a (1 0 0)-oriented zirconia surface (space group No. 137) (thickness t = 5.4 Å) was studied in HSE06@PBE, where its calculated band gap equals 4.4 eV. Experimentally, bulk ZrO2 (tetragonal, P42/nmc) has a band gap of 5.8 eV.

Within DFT (r2SCAN), a (11-20)-oriented Al3Ag surface (space group No. 187) (thickness t = 10.1 Å) is found to have a calculated band gap of 0.0 eV.